Calculated properties

r2SCAN+rVV10 gives CF2 adsorbed on aminated monoclinic HfO2(001), with 3.8 bridging NH2 and 3.8 bridging OH per nm² (coverage 0.95 per nm², intact) (remark: not checked against measurements; the surface is metastable, as it has a lower form; at best metastable, as a reacted form is lower in r2SCAN+rVV10; a bond of the surface opens) an adsorption energy (negative if bound) of -1.50 eV.

transition-state theory on optB88-vdW//r2SCAN+rVV10 gives the reaction C3H9Si* + H2 → C3H10Si + H* at a full inhibitor layer of (dimethylamino)trimethylsilane (bound by SiMe3(NMe2) + H* → SiC3H9* + C2H7N; 3.0 per nm²) on hydroxylated monoclinic ZrO2(-111), with 4.5 bridging OH per nm² (1.33 nm² cell, gas at 10 Pa) (remark: r2SCAN+rVV10 missed its lab check on layers' densities and losses; with estimated vibrations) a log10 of the rate constant of the reaction from the adsorbed state in s⁻¹ (250 °C) of -12.2.